otherwise H-saturated Si(110) surface, band of the Si-H stretch of SiH bonded to Ge and two Si (one mode per cell) at the reacting site before the step SiH4(g) → SiH3* + H* (at two bonded surface atoms (bare Ge and bare Ge)), A_cell = 1.3 nm² / r²SCAN+rVV10 (remark: not checked against measurements; this method's intensities are noisy on Si and Ge, and weak ones by twofold or more) / infrared intensity (per cell, field normal to the surface) 10 km/mol